Simulation summary

## initially bare Si(100), with buckled dimers (p(2×2)), after adding 10.2 Cl per nm², one impact of a neutral 25 eV Ar atom, incident along the normal, on a line that passes 1.55 Å from Cl 0.7 Å below the top and 1.81 Å from Cl 1.9 Å below the top, slab at 0 K, depths below the host's highest atom, negative above it
r2SCAN molecular dynamics results
remark: one trajectory, not a mean
r(projectile–nearest atom) at t = 40.9 fs: 1.92 Å
r(projectile–nearest atom) at t = 90.7 fs: 2.53 Å
r(projectile–nearest atom) at t = 196.8 fs: 2.69 Å
r(projectile–nearest atom) at t = 340.8 fs: 2.97 Å
r(projectile–nearest atom) at t = 445.8 fs: 4.10 Å

## bare W(110), one impact of a neutral 15 eV Ar atom, incident along the normal, aimed at a point 0.1 Å from the middle of the widest gap between the top atoms, on a line that passes 1.57 Å from W at the top and 1.73 Å from W at the top, slab at 0 K, depths below the host's highest atom, negative above it
r2SCAN molecular dynamics results
remark: one trajectory, not a mean
r(projectile–nearest atom) at t = 52.1 fs: 1.92 Å
r(projectile–nearest atom) at t = 70.2 fs: 2.51 Å
r(projectile–nearest atom) at t = 82.6 fs: 3.14 Å
r(projectile–nearest atom) at t = 94.1 fs: 3.74 Å
r(projectile–nearest atom) at t = 105.5 fs: 4.29 Å

## uncovered (-111) face of HfO2 in the monoclinic phase, one impact of a neutral 50 eV Ar atom, incident along the normal, aimed at a point 0.1 Å from the middle of the widest gap between the top atoms, on a line that passes 0.30 Å from O 2.0 Å below the top and 1.78 Å from Hf 1.5 Å below the top, slab at 0 K, depths below the host's highest atom, negative above it
r2SCAN molecular dynamics results
remark: one trajectory, not a mean
r(projectile–nearest atom) at t = 24.8 fs: 1.42 Å
r(projectile–nearest atom) at t = 29.8 fs: 1.54 Å
r(projectile–nearest atom) at t = 72.3 fs: 2.35 Å
r(projectile–nearest atom) at t = 146.2 fs: 2.41 Å
r(projectile–nearest atom) at t = 188.6 fs: 2.20 Å
r(projectile–nearest atom) at t = 272.8 fs: 2.29 Å

## bare Pt(111), one impact of a neutral 6.8 eV Xe atom, incident at 45° from the normal, on a line that passes 0.97 Å from Pt at the top and 1.34 Å from Pt at the top, slab at 0 K, depths below the host's highest atom, negative above it
r2SCAN molecular dynamics results
remark: one trajectory, not a mean
r(projectile–nearest atom) at t = 1.3 fs: 4.43 Å
r(projectile–nearest atom) at t = 24 fs: 3.82 Å
r(projectile–nearest atom) at t = 44.4 fs: 3.32 Å
r(projectile–nearest atom) at t = 64.8 fs: 2.87 Å
r(projectile–nearest atom) at t = 85.7 fs: 2.54 Å
r(projectile–nearest atom) at t = 108.2 fs: 2.44 Å

## initially bare Cu(111), after adding 9.1 Cl per nm², one impact of a neutral 50 eV Ar atom, incident along the normal, aimed at a point 0.1 Å from the middle of the widest gap between the top atoms, on a line that passes 0.09 Å from Cu 0.5 Å below the top and 1.39 Å from Cu 2.5 Å below the top, slab at 0 K, depths below the host's highest atom, negative above it
r2SCAN molecular dynamics results
remark: the pseudopotentials make the closest collision's repulsion too high; one trajectory, not a mean
r(projectile–nearest atom) at t = 0.8 fs: 3.73 Å
r(projectile–nearest atom) at t = 5 fs: 3.34 Å
r(projectile–nearest atom) at t = 9.2 fs: 2.69 Å
r(projectile–nearest atom) at t = 13.4 fs: 2.04 Å
r(projectile–nearest atom) at t = 17.8 fs: 1.42 Å
r(projectile–nearest atom) at t = 20.9 fs: 1.22 Å

## bare Mo(110), one impact of a neutral 25 eV H atom, incident along the normal, aimed at a point 0.1 Å from the highest Mo atom, on a line that passes 0.10 Å from Mo at the top and 1.47 Å from Mo 2.1 Å below the top, slab at 0 K, depths below the host's highest atom, negative above it
r2SCAN molecular dynamics results
remark: one trajectory, not a mean; leaves out the loss to the electrons, which may be larger
r(projectile–nearest atom) at t = 5.2 fs: 1.87 Å
r(projectile–nearest atom) at t = 6.1 fs: 2.51 Å

## monolayer of MoS2, one impact of a neutral 25 eV Ar atom, incident along the normal, aimed at a point 0.1 Å from the highest Mo atom, on a line that passes 1.77 Å from S at the top and 1.80 Å from S at the top, slab at 0 K, depths below the host's highest atom, negative above it
r2SCAN molecular dynamics results
remark: one trajectory, not a mean
r(projectile–nearest atom) at t = 48.4 fs: 2.14 Å
r(projectile–nearest atom) at t = 66.3 fs: 2.96 Å
r(projectile–nearest atom) at t = 81.7 fs: 3.06 Å
r(projectile–nearest atom) at t = 96.1 fs: 3.18 Å
r(projectile–nearest atom) at t = 110 fs: 3.48 Å
r(projectile–nearest atom) at t = 123.7 fs: 4.06 Å

## graphite(0001), one impact of a neutral 14 eV Ar atom, incident at 60° from the normal, on a line that passes 1.62 Å from C at the top and 0.99 Å from C at the top, slab at 0 K, depths below the host's highest atom, negative above it
r2SCAN molecular dynamics results
remark: one trajectory, not a mean
r(projectile–nearest atom) at t = 1.3 fs: 3.46 Å
r(projectile–nearest atom) at t = 9.2 fs: 3.14 Å
r(projectile–nearest atom) at t = 17.1 fs: 2.94 Å
r(projectile–nearest atom) at t = 25.1 fs: 2.63 Å
r(projectile–nearest atom) at t = 33.3 fs: 2.28 Å
r(projectile–nearest atom) at t = 42 fs: 2.22 Å

## dimerized Si0.5Ge0.5(100) (2×1) with one Cl adsorbed on every dimer atom, one impact of a neutral 25 eV Ar atom, incident along the normal, on a line that passes 0.53 Å from Cl 2.0 Å above the top and 1.22 Å from Ge at the top, slab at 0 K, depths below the host's highest atom, negative above it
r2SCAN molecular dynamics results
remark: one trajectory, not a mean
r(projectile–nearest atom) at t = 1.2 fs: 3.66 Å
r(projectile–nearest atom) at t = 7.1 fs: 3.02 Å
r(projectile–nearest atom) at t = 13 fs: 2.39 Å
r(projectile–nearest atom) at t = 19.3 fs: 1.82 Å
r(projectile–nearest atom) at t = 25.7 fs: 1.61 Å
r(projectile–nearest atom) at t = 29.6 fs: 1.77 Å

## rearranged form of amorphous SiO2 with F, one impact of a neutral 25 eV Cl atom, perpendicular impact on a slab at 0 K, lateral offsets of 0.56 Å from F lying 1.4 Å below the uppermost host atom and 0.92 Å from Si lying 2.3 Å below it, depth negative above that atom
r2SCAN molecular dynamics results
remark: one trajectory, not a mean; a learned potential made the glass
r(projectile–nearest atom) at t = 0.8 fs: 3.24 Å
r(projectile–nearest atom) at t = 6.2 fs: 2.62 Å
r(projectile–nearest atom) at t = 11.6 fs: 2.01 Å
r(projectile–nearest atom) at t = 17.3 fs: 1.50 Å
r(projectile–nearest atom) at t = 20.3 fs: 1.42 Å
r(projectile–nearest atom) at t = 26 fs: 1.73 Å